Q: What does r2SCAN+U give for SrFe$_{2}$O$_{5}$ (space group C2/m, no. 12)?
A: The average volume per atom is 12 Å^3/atom.